DFT results

Formula, Symmetry, System, Functional, Remark, Maximum zone-center phonon frequency (no LO-TO splitting) [cm-1]
Ag2TiSSe2, #36, -, PET-OMAD-S (machine-learned potential), without LO-TO splitting, 389
Pb5ZnSeTe5, #156, -, PET-OMAD-S (machine-learned potential), without LO-TO splitting, 130
RbIrS2, #164, -, HISS, without LO-TO splitting, 358
Pb4HgSeTe4, #139, -, SevenNet-l3i5 (machine-learned potential), without LO-TO splitting, 158
TaLi5Zn4, #123, -, DFT-PBEsol, without LO-TO splitting, 360
InAl4BAs6, #8, -, PET-MAD-S 1.6 (machine-learned potential), without LO-TO splitting, 540
Hf2RhNi3Al2, #156, -, MACE-MPA-0 (machine-learned potential), without LO-TO splitting, 345
AsSeF, #4, -, r2SCAN+D3(BJ), without LO-TO splitting, 572
BaAuSn, #62, -, DFT-PBEsol, without LO-TO splitting, 140
ZnSc2SnO6, R3, -, DFT-PBEsol, without LO-TO splitting, 632
Sb4Se3, R-3m, -, PET-OMAD-S+D3(BJ) (machine-learned potential), without LO-TO splitting, 187
InAl2, #164, (0001)-plane biaxial strain: -2%, DFT-r2SCAN, without LO-TO splitting, 266
LaFe2AlO6, #123, -, SevenNet-l3i5 (machine-learned potential), without LO-TO splitting, 634
CuN2, #166, fixed CuO2 cell, DFT (LDA), without LO-TO splitting, 578
nickel disilicide, #225, (001)-plane biaxial strain: -1.5%, SevenNet-l3i5 (machine-learned potential), without LO-TO splitting, 289
Ba2PbTiO6, Fm-3m, +3% biaxial strain in the (001) plane, DFT-PBEsol, without LO-TO splitting, 700
YPd2Sb, #194, -, PET-OMat-S (machine-learned potential), without LO-TO splitting, 158
MgBePbSiAs4, #5, -, PET-MAD-S 1.6+D3(BJ) (machine-learned potential), without LO-TO splitting, 514
BeSnPAs, #24, -, PET-OMat-S (machine-learned potential), without LO-TO splitting, 542
In2Al4As3Sb3, #156, -, DFT-PBEsol, without LO-TO splitting, 348
Ba3Pb2Nb4O15, #156, -, SevenNet-0+D3(BJ) (machine-learned potential), without LO-TO splitting, 826
Ti4CuRh, P4/mmm, -, SevenNet-0 (machine-learned potential), without LO-TO splitting, 246
Ti2FeCo2, #71, -, SevenNet-l3i5 (machine-learned potential), without LO-TO splitting, 313
CdHf2Mo, P4/mmm, -, PET-MAD-S 1.6 (machine-learned potential), without LO-TO splitting, 206